First-principles data

With r2SCAN-D4/SMD//B3LYP-D4, we obtain for the Hf(OH)3-NH2 + H2O reaction (aq, Hf–N cleavage, cluster model of oxidized Hf nitride surface) (microsolvated by 3 additional waters, hydrolysis in pure water) (remark: this method missed its lab check; includes the metal's uptake of water; the metal may hold too few waters) a Gibbs energy of the reactant complex relative to the separated reactants (25 °C) of -125.3 kJ/mol, a Gibbs energy of the transition state relative to the separated reactants (Hf-N breaks, 25 °C) of -74.0 kJ/mol and a Gibbs energy of the product complex relative to the separated reactants (25 °C) of -115.4 kJ/mol.

Calculations on the aqueous cleavage of the Si-O bond of SiF3-OPO(OH)2 (a cluster model of phosphosilicate glass) by water (helped by H3PO4) (3 extra explicit H2O, [etchant] = 1 M, associative pathway) with PBE0-D3(BJ)/SMD//B3LYP-D4 (remark: this method missed its lab check) yield a Gibbs energy of the reactant complex relative to the separated reactants (25 °C) of -9.0 kJ/mol, a Gibbs energy of the first transition state relative to the separated reactants (Si-O forms, 25 °C) of -5.1 kJ/mol, a Gibbs energy of the first intermediate relative to the separated reactants (adduct, 25 °C) of -23.3 kJ/mol, a Gibbs energy of the second transition state relative to the separated reactants (H transfer, 25 °C) of -11.8 kJ/mol, a Gibbs energy of the second intermediate relative to the separated reactants (adduct, 25 °C) of -35.6 kJ/mol and a Gibbs energy of the third transition state relative to the separated reactants (Si-O breaks, 25 °C) of -14.0 kJ/mol.

Calculations on the aqueous cleavage of the Si-O bond of Si(CH3)3-OSi(OH)3 (a cluster model of a silylated oxide or low-k film) by water (helped by H2SO4) (3 further explicit waters, etchant at 1 mol/L, its parts already together, direct path with no adduct) with ωB97M-V/C-PCM//B3LYP-D4 (remark: this method missed its lab check) yield a Gibbs energy of the reactant complex relative to the separated reactants (25 °C) of 8.5 kJ/mol, a Gibbs energy of the transition state relative to the separated reactants (Si-O forms, Si-O breaks and H transfer, 25 °C) of 78.1 kJ/mol and a Gibbs energy of the product complex relative to the separated reactants (25 °C) of 33.4 kJ/mol.

Calculations on the aqueous cleavage of the Si-C bond of Si(CH2SiH3)2F-CH2SiH3 (a cluster model of SiC or SiCO) by acid hydrolysis with H3O⁺ (3 further explicit waters, etchant at 1 mol/L, direct path with no adduct) with PBE0-D3(BJ)/SMD//B3LYP-D4 (remark: this method missed its lab check; probably too high, as the hydronium must stay beside the bond) yield a Gibbs energy of the reactant complex relative to the separated reactants (25 °C) of 38.2 kJ/mol, a Gibbs energy of the first transition state relative to the separated reactants (2 H transfers, 25 °C) of 163.9 kJ/mol, a Gibbs energy of the intermediate relative to the separated reactants (with the bond whole, 25 °C) of 158.7 kJ/mol and a Gibbs energy of the product complex relative to the separated reactants (25 °C) of -41.3 kJ/mol.

With PBE0-D3(BJ)/SMD//B3LYP-D4, we obtain for the aqueous cleavage of the Ge-F bond of Ge(OH)3-F by HCl (3 further explicit waters, etchant at 1 mol/L, its parts already together, associative path) (remark: this method missed its lab check) a Gibbs energy of the reactant complex relative to the separated reactants (25 °C) of 10.1 kJ/mol, a Gibbs energy of the first transition state relative to the separated reactants (Ge-Cl forms, 25 °C) of 17.0 kJ/mol, a Gibbs energy of the intermediate relative to the separated reactants (adduct, 25 °C) of 6.6 kJ/mol, a Gibbs energy of the second transition state relative to the separated reactants (Ge-F breaks and H transfer, 25 °C) of 30.1 kJ/mol and a Gibbs energy of the product complex relative to the separated reactants (25 °C) of 6.9 kJ/mol.

Calculations on the aqueous cleavage of the Si-O bond of Si(C2H5)(OH)2-OSiH3 (a cluster model of a low-k film or a silane's monolayer) by H3PO4 (3 extra explicit H2O, [etchant] = 1 M, associative pathway) with LC-ωPBE-D3(BJ)/SMD//B3LYP-D4 (remark: this method missed its lab check) yield a Gibbs energy of the reactant complex relative to the separated reactants (25 °C) of 18.8 kJ/mol, a Gibbs energy of the first transition state relative to the separated reactants (Si-O forms and H transfer, 25 °C) of 75.1 kJ/mol, a Gibbs energy of the intermediate relative to the separated reactants (adduct, 25 °C) of 55.8 kJ/mol, a Gibbs energy of the second transition state relative to the separated reactants (Si-O breaks and 3 H transfers, 25 °C) of 76.8 kJ/mol and a Gibbs energy of the product complex relative to the separated reactants (25 °C) of 33.9 kJ/mol.

Calculations on the aqueous cleavage of the Si-C bond of Si(OH)3-CH=CH2 (a cluster model of a low-k film, as made or after a plasma) by HF2⁻ (3 further explicit waters, etchant at 1 mol/L, associative path) with ωB97M-V/C-PCM//B3LYP-D4 (remark: this method missed its lab check) yield a Gibbs energy of the reactant complex relative to the separated reactants (25 °C) of 6.2 kJ/mol, a Gibbs energy of the first transition state relative to the separated reactants (Si-F forms, 25 °C) of 63.6 kJ/mol, a Gibbs energy of the intermediate relative to the separated reactants (adduct, 25 °C) of 34.1 kJ/mol, a Gibbs energy of the second transition state relative to the separated reactants (Si-C breaks and H transfer, 25 °C) of 127.4 kJ/mol and a Gibbs energy of the product complex relative to the separated reactants (25 °C) of -91.9 kJ/mol.

With LC-ωPBE-D3(BJ)/SMD//B3LYP-D4, we obtain for the aqueous cleavage of the Si-O bond of SiF2-O in the ring SiF2O(SiH2O)3 (a cluster model of SiO2) by F⁻ (3 extra explicit H2O, [etchant] = 1 M, associative pathway) (remark: this method missed its lab check) a Gibbs energy of the reactant complex relative to the separated reactants (25 °C) of 27.9 kJ/mol, a Gibbs energy of the first intermediate relative to the separated reactants (adduct, 25 °C) of -7.7 kJ/mol, a Gibbs energy of the second transition state relative to the separated reactants (Si-O forms, 25 °C) of 13.6 kJ/mol, a Gibbs energy of the second intermediate relative to the separated reactants (adduct, 25 °C) of 4.9 kJ/mol, a Gibbs energy of the third transition state relative to the separated reactants (3 H transfers, 25 °C) of 38.4 kJ/mol and a Gibbs energy of the third intermediate relative to the separated reactants (adduct, 25 °C) of 25.2 kJ/mol.

Calculations on aqueous-phase Si–C bond cleavage by H2O in SiF3-CH2CH2SiH3 (SiC or SiCO cluster model) (associative reaction in pure water with 3 more waters included explicitly) with LC-ωPBE-D3(BJ)/SMD//B3LYP-D4 (remark: this method missed its lab check) yield a Gibbs energy of the reactant complex relative to the separated reactants (25 °C) of 22.9 kJ/mol, a Gibbs energy of the first transition state relative to the separated reactants (Si-O forms and 2 H transfers, 25 °C) of 55.1 kJ/mol, a Gibbs energy of the intermediate relative to the separated reactants (adduct, 25 °C) of 30.1 kJ/mol, a Gibbs energy of the second transition state relative to the separated reactants (Si-C breaks and 3 H transfers, 25 °C) of 143.9 kJ/mol and a Gibbs energy of the product complex relative to the separated reactants (25 °C) of -61.7 kJ/mol.

Calculations on the aqueous oxidation of the Si-Si bond of SiH2(OH)-Si(SiH3)(GeH3)2 (a cluster model of SiGe) by peracetic acid (3 additional explicit water molecules, 1 M etchant, stepwise oxidation) with PBE0-D3(BJ)/SMD//B3LYP-D4 (remark: this method missed its lab check) yield a Gibbs energy of the reactant complex relative to the separated reactants (25 °C) of 18.7 kJ/mol, a Gibbs energy of the first transition state relative to the separated reactants (Si-O forms and H transfer, 25 °C) of 79.7 kJ/mol, a Gibbs energy of the intermediate relative to the separated reactants (adduct, 25 °C) of 67.0 kJ/mol, a Gibbs energy of the second transition state relative to the separated reactants (Si-O forms, Si-Si breaks and O-O breaks, 25 °C) of 70.3 kJ/mol and a Gibbs energy of the product complex relative to the separated reactants (25 °C) of -468.9 kJ/mol.

With r2SCAN-D4/SMD//B3LYP-D4, we obtain for the GeH2(OH)-SiH3 + CH3C(O)OOH reaction in water (Ge-Si bond oxidation, cluster model of SiGe) (3 additional explicit water molecules, 1 M etchant, stepwise oxidation) (remark: this method missed its lab check) a Gibbs energy of the reactant complex relative to the separated reactants (25 °C) of 19.2 kJ/mol, a Gibbs energy of the first transition state relative to the separated reactants (Si-O forms, 25 °C) of 66.9 kJ/mol, a Gibbs energy of the intermediate relative to the separated reactants (with the bond whole, 25 °C) of 47.8 kJ/mol, a Gibbs energy of the second transition state relative to the separated reactants (Ge-O forms, Ge-Si breaks, O-O breaks and 2 H transfers, 25 °C) of 38.7 kJ/mol and a Gibbs energy of the product complex relative to the separated reactants (25 °C) of -424.2 kJ/mol.

Calculations on aqueous-phase silicon–nitrogen bond scission by HF in silicon oxynitride modeled as the Si(NHSiH3)(OSiH3)(OH)-NHSiH3 cluster (3 extra explicit H2O, [etchant] = 1 M, associative pathway) with ωB97M-V/SMD//B3LYP-D4 (remark: this method missed its lab check) yield a Gibbs energy of the reactant complex relative to the separated reactants (25 °C) of 38.8 kJ/mol, a Gibbs energy of the first transition state relative to the separated reactants (Si-F forms, 25 °C) of 51.8 kJ/mol, a Gibbs energy of the first intermediate relative to the separated reactants (adduct, 25 °C) of -7.5 kJ/mol, a Gibbs energy of the second intermediate relative to the separated reactants (adduct, 25 °C) of -7.8 kJ/mol, a Gibbs energy of the second transition state relative to the separated reactants (Si-N breaks, 25 °C) of 0.9 kJ/mol and a Gibbs energy of the product complex relative to the separated reactants (25 °C) of -15.2 kJ/mol.

With ωB97M-V/C-PCM//B3LYP-D4, we obtain for H3O⁺-assisted hydrolysis of Si(NH2)3–N(CH3)2 (a cluster mimicking SiCN) at the Si–N bond in water (3 extra explicit H2O, [etchant] = 1 M, associative pathway) (remark: this method missed its lab check) a Gibbs energy of the reactant complex relative to the separated reactants (25 °C) of -47.8 kJ/mol, a Gibbs energy of the first transition state relative to the separated reactants (Si-O forms, 25 °C) of -10.1 kJ/mol, a Gibbs energy of the first intermediate relative to the separated reactants (adduct, 25 °C) of -18.5 kJ/mol, a Gibbs energy of the second transition state relative to the separated reactants (3 H transfers, 25 °C) of -5.3 kJ/mol, a Gibbs energy of the second intermediate relative to the separated reactants (adduct, 25 °C) of -96.5 kJ/mol and a Gibbs energy of the third transition state relative to the separated reactants (Si-N breaks and H transfer, 25 °C) of -62.9 kJ/mol.

With ωB97M-V/C-PCM//B3LYP-D4, we obtain for the aqueous cleavage of the Si-O bond of Si(OSi(OH)3)2F-OSi(OH)3 (a cluster model of SiO2) by HF (3 extra explicit H2O, [etchant] = 1 M, associative pathway) (remark: this method missed its lab check) a Gibbs energy of the reactant complex relative to the separated reactants (25 °C) of 20.8 kJ/mol, a Gibbs energy of the first transition state relative to the separated reactants (Si-F forms and H transfer, 25 °C) of 63.2 kJ/mol, a Gibbs energy of the first intermediate relative to the separated reactants (adduct, 25 °C) of 44.9 kJ/mol, a Gibbs energy of the second transition state relative to the separated reactants (H transfer, 25 °C) of 51.3 kJ/mol, a Gibbs energy of the second intermediate relative to the separated reactants (adduct, 25 °C) of 42.4 kJ/mol and a Gibbs energy of the third transition state relative to the separated reactants (Si-O breaks, 25 °C) of 43.6 kJ/mol.

Calculations on the aqueous oxidation of the Si-H bond of Si(OSiH3)3-H (a cluster model of silicon's native oxide) by H2O2 with H3O⁺ (extra explicit H2O: 3, etchant: 1 M and preassociated, oxidation: multistep) with PBE0-D3(BJ)/SMD//B3LYP-D4 (remark: this method missed its lab check) yield a Gibbs energy of the reactant complex relative to the separated reactants (25 °C) of 27.5 kJ/mol, a Gibbs energy of the first transition state relative to the separated reactants (Si-O forms and 2 H transfers, 25 °C) of 84.7 kJ/mol, a Gibbs energy of the intermediate relative to the separated reactants (adduct, 25 °C) of 79.3 kJ/mol, a Gibbs energy of the second transition state relative to the separated reactants (H-O forms, Si-H breaks, O-O breaks and 2 H transfers, 25 °C) of 108.8 kJ/mol and a Gibbs energy of the product complex relative to the separated reactants (25 °C) of -440.1 kJ/mol.

With ωB97M-V/SMD//B3LYP-D4, we obtain for the aqueous cleavage of the Zr-O bond of Zr(OH)2F-OZr(OH)3 (a cluster model of ZrO2) by OH⁻ (3 further explicit waters, etchant at 1 mol/L, hydrolysis) (remark: this method missed its lab check; includes the metal's uptake of water; the metal may hold too few waters; forms with a further bridge, which can be much lower, were left out) a Gibbs energy of the reactant complex relative to the separated reactants (25 °C) of -109.6 kJ/mol, a Gibbs energy of the transition state relative to the separated reactants (Zr-O breaks, 25 °C) of -54.0 kJ/mol and a Gibbs energy of the product complex relative to the separated reactants (25 °C) of -91.0 kJ/mol.

With r2SCAN-D4/SMD//B3LYP-D4, we obtain for F⁻-promoted aqueous Si-Si hydrolysis in SiH2(SiH3)-SiH3 (Si cluster model) (1 M etchant, +3 explicit H2O, direct reaction, no adduct formed) (remark: this method missed its lab check) a Gibbs energy of the reactant complex relative to the separated reactants (25 °C) of 29.3 kJ/mol, a Gibbs energy of the intermediate relative to the separated reactants (with the bond broken and a new group on the center, 25 °C) of 93.1 kJ/mol, a Gibbs energy of the second transition state relative to the separated reactants (H transfer, 25 °C) of 88.9 kJ/mol and a Gibbs energy of the product complex relative to the separated reactants (25 °C) of -33.9 kJ/mol.

With DLPNO-CCSD(T)/CBS//B3LYP-D4 plus ωB97M-V/SMD solvation, we obtain for the aqueous oxidation of the Si-Si bond of Si(SiH3)(NH2)(OH)-SiH3 (a cluster model of silicon with nitrogen) by HO2⁻ (3 additional explicit water molecules, 1 M etchant, stepwise oxidation) (remark: this method missed its lab check) a Gibbs energy of the reactant complex relative to the separated reactants (25 °C) of -5.5 kJ/mol, a Gibbs energy of the first transition state relative to the separated reactants (Si-O forms, 25 °C) of 24.9 kJ/mol, a Gibbs energy of the intermediate relative to the separated reactants (adduct, 25 °C) of 3.7 kJ/mol, a Gibbs energy of the second transition state relative to the separated reactants (Si-O forms, Si-Si breaks, O-O breaks and H transfer, 25 °C) of 12.8 kJ/mol and a Gibbs energy of the product complex relative to the separated reactants (25 °C) of -560.4 kJ/mol.

With LC-ωPBE-D3(BJ)/SMD//B3LYP-D4, we obtain for the aqueous cleavage of the Ga-O bond of [Ga(OH)3-OSi(OH)3]⁻ (a cluster model of a silicate of Ga) by acid hydrolysis with H3O⁺ (1 M etchant, +3 explicit H2O, hydrolytic cleavage) (remark: this method missed its lab check; includes the metal's uptake of water; the metal may hold too few waters; forms with a further bridge, which can be much lower, were left out) a Gibbs energy of the reactant complex relative to the separated reactants (25 °C) of -22.4 kJ/mol, a Gibbs energy of the transition state relative to the separated reactants (Ga-O breaks, 25 °C) of 13.3 kJ/mol and a Gibbs energy of the product complex relative to the separated reactants (25 °C) of -4.1 kJ/mol.

With PBE0-D3(BJ)/SMD//B3LYP-D4, we obtain for F⁻-induced Si–H bond scission in the SiGe model cluster SiH(GeH3)2–H in water (3 extra explicit H2O, [etchant] = 1 M, associative pathway) (remark: this method missed its lab check) a Gibbs energy of the reactant complex relative to the separated reactants (25 °C) of 33.8 kJ/mol, a Gibbs energy of the first transition state relative to the separated reactants (Si-F forms, 25 °C) of 58.4 kJ/mol, a Gibbs energy of the intermediate relative to the separated reactants (adduct, 25 °C) of 51.6 kJ/mol, a Gibbs energy of the second transition state relative to the separated reactants (Si-H breaks and H transfer, 25 °C) of 114.5 kJ/mol and a Gibbs energy of the product complex relative to the separated reactants (25 °C) of -4.2 kJ/mol.

Calculations on Al-Sb bond breaking by HCl(aq) in AlSb modeled as an Al(OH)2(H2O)-SbH2 cluster (3 additional explicit water molecules, 1 M preassociated etchant, incoming ligand binds to the metal first) with PBE0-D3(BJ)/SMD//B3LYP-D4 (remark: this method missed its lab check; includes the metal's uptake of water; the metal may hold too few waters) yield a Gibbs energy of the reactant complex relative to the separated reactants (25 °C) of -21.2 kJ/mol, a Gibbs energy of the first transition state relative to the separated reactants (Al-Cl forms, 25 °C) of -7.8 kJ/mol, a Gibbs energy of the first intermediate relative to the separated reactants (with the bond whole and a new group other than water on the metal, 25 °C) of -31.7 kJ/mol, a Gibbs energy of the second transition state relative to the separated reactants (Al-Sb breaks, 25 °C) of 7.3 kJ/mol, a Gibbs energy of the second intermediate relative to the separated reactants (with the bond broken and a new group other than water on the metal, 25 °C) of -11.1 kJ/mol and a Gibbs energy of the third transition state relative to the separated reactants (H transfer, 25 °C) of -10.6 kJ/mol.

Calculations on aqueous-phase Si–C bond cleavage by H2O in Si(CH2SiH3)(OH)2-CH2SiH3 (SiC or SiCO cluster model) (neat H₂O, direct path not via an adduct, 3 added explicit H₂O) with PBE0-D3(BJ)/SMD//B3LYP-D4 (remark: this method missed its lab check) yield a Gibbs energy of the reactant complex relative to the separated reactants (25 °C) of 5.2 kJ/mol, a Gibbs energy of the transition state relative to the separated reactants (Si-O forms, Si-C breaks and 4 H transfers, 25 °C) of 181.7 kJ/mol and a Gibbs energy of the product complex relative to the separated reactants (25 °C) of -64.5 kJ/mol.

Calculations on the aqueous Ga(OH)2(H2O)-SbH2 + OH⁻ reaction (Ga–Sb cleavage, GaSb cluster model) (1 M etchant, +3 explicit H2O, hydrolytic cleavage) with ωB97M-V/C-PCM//B3LYP-D4 (remark: this method missed its lab check; includes the metal's uptake of water; the metal may hold too few waters) yield a Gibbs energy of the reactant complex relative to the separated reactants (25 °C) of -69.5 kJ/mol, a Gibbs energy of the first transition state relative to the separated reactants (Ga-O forms and Ga-Sb breaks, 25 °C) of 2.2 kJ/mol, a Gibbs energy of the intermediate relative to the separated reactants (with the bond broken and no new group other than water on the metal, 25 °C) of -8.9 kJ/mol, a Gibbs energy of the second transition state relative to the separated reactants (H transfer, 25 °C) of 5.4 kJ/mol and a Gibbs energy of the product complex relative to the separated reactants (25 °C) of -49.9 kJ/mol.

Calculations on H3O⁺-assisted hydrolysis of In(OH)F(H2O)–OIn(OH)2(H2O) (a cluster mimicking In2O3) at the In–O bond in water (1 M etchant, +3 explicit H2O, hydrolytic cleavage) with r2SCAN-D4/SMD//B3LYP-D4 (remark: this method missed its lab check; includes the metal's uptake of water; the metal may hold too few waters; forms with a further bridge, which can be much lower, were left out) yield a Gibbs energy of the reactant complex relative to the separated reactants (25 °C) of -84.4 kJ/mol, a Gibbs energy of the transition state relative to the separated reactants (In-O breaks, 25 °C) of -33.0 kJ/mol and a Gibbs energy of the product complex relative to the separated reactants (25 °C) of -49.5 kJ/mol.